formula & space group & system & method & remark & result \\
\hline
amorphous Si$_3$N$_4$ surface with 4.3 NH$_2$ and 4.3 NH groups per nm² & - & surface N atom (bonded to H and 2 Si; donating an H bond to N; 2.2 Å below the surface's top heavy atom; one of 5 alike) & r2SCAN on r2SCAN+rVV10 geometries & one small patch, and a learned potential made the glass; the surface is metastable, as it has a lower form & Bader atomic charge q(N) in the electronic ground state -2.01 e; atoms-in-molecules (AIM) charge on N with the core vacancy present and its charge counted -1.60 e; full span of initial-state N 1s XPS shifts within the set of like atoms (highest − lowest) 0.55 eV \\
cubic vanadium & Im$\bar{3}$m & N–vacancy complex, N coordinated by 5 V & r2SCAN & run without spin, though r2SCAN would give the crystal moments & partial charge on nitrogen from Bader analysis -1.59 e; volume of the N atom's Bader basin 10.4 Å3 \\
F-terminated amorphous Al$_2$O$_3$ (7.2 F nm⁻²) & - & N atom (bonded to 2 C and Si; one of 2 alike) of intact adsorbed SiH(NMe2)3, adsorption density 0.90 nm⁻² & r2SCAN on r2SCAN+rVV10 geometries & one small patch, and a learned potential made the glass; the surface is metastable, as it has a lower form & Bader atomic charge q(N) in the electronic ground state -1.58 e; atoms-in-molecules (AIM) charge on N with the core vacancy present and its charge counted -1.34 e; adsorbate Bader electron gain in the core-hole state (overstates charge transfer) 0.07; full span of initial-state N 1s XPS shifts within the set of like atoms (highest − lowest) 0.12 eV \\
amorphous HfO2 between TiN(001) electrodes with 5.2 more O per nm² & - & N atom (bonded to 5 Ti at 2.06 to 2.13 Å; 2.2 Å into the electrode from the electrode's outer plane) in a stack & r2SCAN & one small model of the interface; the stack has a lower, rebuilt form & net atomic charge of N from Bader analysis of the ground state -1.74 e \\
gallium(III) nitride & - & Hf dopant on a Ga site (Hf$_{Ga}$), charge +1, atom: N with 3 Ga at 1.97 Å and 1 Hf at 2.04 Å, 2.0 Å from the defect & r2SCAN & - & ground-state q$_{Bader}$(N) -1.65 e; Bader charge difference Δq of N (defective minus pristine crystal) -0.04 e \\
zinc(II) oxide & - & Al–N defect pair (Al$_{Zn}$–N$_{O}$), charge 0, atom: N with 1 Al at 1.81 Å and 3 Zn at 1.94 to 1.95 Å, part of the defect & r2SCAN & - & ground-state q$_{Bader}$(N) -1.77 e \\
α-cristobalite SiO2(101) with 4.9 single silanols per nm² & - & N atom (in F4H2NW; bonded to 2 H and W) of the adsorbed product of the step O-WF5* + NH3 → O-WF4(NH2)* + HF (earlier: WF6 binds at O-H and loses F as HF), coverage 0.61 per nm² & r2SCAN on r2SCAN+rVV10 geometries & the product may have lower forms & Bader atomic charge q(N) in the electronic ground state -1.21 e; atoms-in-molecules (AIM) charge on N with the core vacancy present and its charge counted -1.23 e; adsorbate Bader electron gain in the core-hole state (overstates charge transfer) 0.17 \\
4H-silicon carbide & - & Cl–N defect pair (Cl$_{C}$–N$_{C}$), 4H polytype, charge +2, on the C site with 4 Si at 1.88 to 1.90 Å, atom: N with 3 Si at 1.75 to 1.78 Å, part of the defect & r2SCAN & - & ground-state q$_{Bader}$(N) -2.25 e \\
bare RuAl(110) & - & N atom (bonded to 2 C and Zr, and to Ru of the surface; one of 2 alike) of intact adsorbed ZrCp(NMe2)3, coverage 1.00 per nm² & r2SCAN on r2SCAN+rVV10 geometries & - & Bader atomic charge q(N) in the electronic ground state -1.20 e; atoms-in-molecules (AIM) charge on N with the core vacancy present and its charge counted -1.19 e; adsorbate Bader electron gain in the core-hole state (overstates charge transfer) 0.65 \\
monoclinic HZO & Pc & Mg–N defect pair (Mg$_{Hf}$–N$_{O}$), polar orthorhombic phase, Hf and Zr in alternate (001) planes, charge -1, on the O site with 2 Hf at 2.04 to 2.14 Å and 1 Zr at 2.17 Å, atom: N with 1 O at 1.52 Å, 1 Hf at 2.11 Å, 2 Zr at 2.19 to 2.69 Å and 1 Mg at 2.27 Å, part of the defect & r2SCAN & - & ground-state q$_{Bader}$(N) -1.01 e \\
Mo(110)-(2×1) with 0.5 ML of O in threefold hollow sites & - & N atom (bonded to 3 C; one of 2 alike) of intact adsorbed 1,3-dimethylimidazol-2-ylidene, adsorption density 0.89 nm⁻² & r2SCAN on r2SCAN+rVV10 geometries & - & Bader atomic charge q(N) in the electronic ground state -1.33 e; atoms-in-molecules (AIM) charge on N with the core vacancy present and its charge counted -1.22 e; adsorbate Bader electron gain in the core-hole state (overstates charge transfer) 0.65 \\
(2×2)-O_fcc/Ir(111) at θ_O = 0.25 & - & N atom (bonded to 2 C and Ta; N-C 1.45 to 1.46 Å, N-Ta 2.04 Å; one of 2 alike) of intact adsorbed Ta(NMe2)5, adsorption density 0.98 nm⁻² & r2SCAN on r2SCAN+rVV10 geometries & at best metastable, as a reacted form is lower; the hole is probably overscreened in this small cell & atoms-in-molecules (AIM) charge on N with the core vacancy present and its charge counted -1.19 e; adsorbate Bader electron gain in the core-hole state (overstates charge transfer) 0.55 \\